First-principles data

Q: What does RPBE give for orthorhombic Ti₂ZrSnO₈ (Pmm2, no. 25)?
A: The computed Eg^dir is 2.370 eV.